First-principles data

- HF-facilitated reaction of water with SiCl2(OH)-Cl that breaks the Si–Cl bond in aqueous solution, 3 additional explicit water molecules, 1 M etchant, associative mechanism: ωB97M-V/C-PCM//B3LYP-D4 (remark: this method missed its lab check) Gibbs energy of the reactant complex relative to the separated reactants (25 °C) 36.3 kJ/mol, Gibbs energy of the first transition state relative to the separated reactants (Si-O forms and H transfer, 25 °C) 54.6 kJ/mol, Gibbs energy of the first intermediate relative to the separated reactants (adduct, 25 °C) 35.1 kJ/mol, Gibbs energy of the second transition state relative to the separated reactants (2 H transfers, 25 °C) 43.6 kJ/mol, Gibbs energy of the second intermediate relative to the separated reactants (adduct, 25 °C) 20.7 kJ/mol, Gibbs energy of the third transition state relative to the separated reactants (Si-Cl breaks and H transfer, 25 °C) 31.8 kJ/mol
- amorphous mixed oxide of indium, gallium and zinc in the atomic proportions 2:1:1, O atom (neighbours Ga at 1.83 Å (which has 4 O), Zn at 2.00 Å (4 O), Zn at 2.04 Å (4 O), In at 2.22 Å (5 O)), quenched sample no. 7, free of defects: r2SCAN ΔSCF (remark: not checked against measurements; a learned potential made the glass) core-level O 1s binding-energy shift (relative to its element's mean in the defect-free film) 0.23 eV
- PdAl2 (Fm-3m), r2SCAN-optimized geometry: LAK mean Fermi velocity 11.8 ×10⁵ m/s
- H2* → 2 H* on Ir(111): harmonic transition-state theory on RPBE//rev-vdW-DF2 (remark: a stray imaginary mode, so a lower structure may lie near; the saddle is mainly another motion than the bond's breaking) log10 of the forward rate constant in s⁻¹ (200 °C) 9.6, log10 of the forward rate constant in s⁻¹ (300 °C) 9.9, log10 of the forward rate constant in s⁻¹ (400 °C) 10.1, log10 of the backward rate constant in s⁻¹ (300 °C, per site at unit coverages) 6.7, log10 of the reaction probability per collision from the gas (300 °C) -1.7
- Ti(OMe)4 adsorbed on Si(100)-(2×1), with one OH and one H on each dimer, and every OH on the same side of the row, 0.85 intact molecules per nm²: r2SCAN+rVV10 (remark: at best metastable, as a reacted form is lower in r2SCAN+rVV10) shortest bond from adsorbate Ti to surface O 2.30 Å, shortest hydrogen bond (O-H···O, from the surface's H to the acceptor) 1.67 Å, largest change in Ti-O bond length on adsorption 0.057 Å, largest change in C-O bond length on adsorption 0.010 Å
- the reaction Mo(CH2CHCH2)Cp(CO)2* → Mo(CH2CHCH2)Cp(CO)* + CO* on Mo(110) precovered with 1.7 CH2CHCH2 per nm², 1.75 nm² cell: optB88-vdW//rev-vdW-DF2 (remark: the same calculation in rev-vdW-DF2 missed its lab check on clean surfaces' barriers) energy of the transition state relative to the gas-phase reactant -4.38 eV, energy of the transition state less that on the clean surface, both relative to the gas 0.13 eV
- amorphous In-Ga oxide (In:Ga = 2:1), O atom (bonded to 2 In and 1 Ga; 2.68 Å from the defect) at interstitial H (charge -1; as H on metal; nearest metals In at 1.8 Å, In at 2.2 Å, Ga at 2.3 Å, In at 2.6 Å and Ga at 3.5 Å): r²SCAN (remark: such values missed their lab check; a learned potential made the glass; usually not the lowest form at this charge) quadrupole coupling C_Q of ¹⁷O 5.73 MHz, field-gradient asymmetry η 0.71
- splitting of adsorbed C2 into 2 adsorbed carbon atoms on the (111) surface of copper: harmonic transition-state theory on RPBE//rev-vdW-DF2 (remark: only an estimate, as no saddle converged) log10 of the forward rate constant in s⁻¹ (200 °C) -20.9, log10 of the forward rate constant in s⁻¹ (300 °C) -15.0, log10 of the forward rate constant in s⁻¹ (400 °C) -10.8
- CCHCHC adsorbed on O-precovered Ru(0001) with 9.8 O atoms per nm², surface cell area 1.02 nm²: r2SCAN+rVV10//rev-vdW-DF2 (remark: the same calculation in rev-vdW-DF2 missed its lab check on clean surfaces) formation energy (against CH4(g) and H2(g)) 5.45 eV, change in adsorption energy from the clean surface (positive if weaker) 1.64 eV
- methylated amorphous SiO2 with 2.8 Si-CH3/nm² and 1.4 OH/nm² (model of SiOCH), reaction PH3 → PH2* + H* (with the H going to the surface's O, opening one of the surface's Si-O bonds), 1.45 nm² supercell, gas pressure 10 Pa: transition-state theory on r2SCAN+rVV10 (remark: this method missed its lab check on sticking probabilities; a lower path may exist; one patch of a glass that a learned potential made; the product can fall back, so it assumes a further step that takes 1 s; the slab may have a lower form; with estimated vibrations) log10 of the net rate per site in s⁻¹, ignoring competing reactions (150 °C) -29.6, log10 of the net rate per site in s⁻¹, ignoring competing reactions (250 °C) -26.4, log10 of the net rate per site in s⁻¹, ignoring competing reactions (350 °C) -24.3, log10 of the net rate per site in s⁻¹, ignoring competing reactions (450 °C) -22.7
- β-Si3N4(10-10) bearing 4.5 NH2 groups and 4.5 NH groups per nm², reaction NH2* + H2S → SH* + NH3 (surface group's replacement), 1.32 nm² surface cell: HSE06-D3(BJ)//r2SCAN+rVV10 (remark: not checked against measurements) activation barrier (from an intermediate) 0.99 eV, transition-state energy (relative to the separated reactants) 0.40 eV, reverse barrier (from the adsorbed products) 0.74 eV, overall barrier (largest rise from any state to a later one, desorption included) 0.99 eV
- amorphous InGaZnO4 quenched at 3 K/ps, O atom (bonded to 1 Ga and 3 Zn; to 1 In, 1 Ga and 2 Zn without the defect; 2.13 Å from the defect) at interstitial H (charge -1; as a hydroxyl; nearest metals Zn at 2.3 Å, Zn at 2.5 Å, In at 2.6 Å, In at 2.6 Å and Ga at 3.0 Å): HSE06 on r2SCAN geometries (remark: such values missed their lab check; a learned potential made the glass; it may ionize in a larger cell; metals trap two of the electrons, and in HSE06 such forms are almost never as stable as charge +1) quadrupole coupling C_Q of ¹⁷O 1.61 MHz
- adsorbed Al(CH2CHCH2)(CH3) on Al/Ni-terminated NiAl(110): RPBE//rev-vdW-DF2 (remark: the same calculation in rev-vdW-DF2 missed its lab check) formation energy (against Al(s), CH4(g) and H2(g)) 3.81 eV
- 4H-carborundum, C_Si-V_Si complex, 4H polytype, charge -1, Cs symmetry, local vibrational mode: the highest of 3, mostly of atoms other than the defect's C, in a phonon gap: HSE06 at r2SCAN's lattice (remark: its lab check passed, but had no case like this; the ground state's spin is unsure) harmonic wavenumber 723 cm-1
- decomposition of surface-bound NHNH to surface-bound NHN and hydrogen adatom on Pt(111): rev-vdW-DF2 N-H distance in the transition state (breaking bond) 1.36 Å, magnitude of the transition state's imaginary frequency (rigid slab) 1011 cm-1, net Bader charge on the adsorbate in the transition state -0.15 e, zero-point correction to the forward barrier -0.17 eV
- gas-phase dissociative electron attachment e⁻ + GaMeF → GaF + CH3⁻: PBE0-D3(BJ)//ωB97X-D3(BJ) (remark: not checked against measurements) thermochemical threshold energy at 0 K 0.86 eV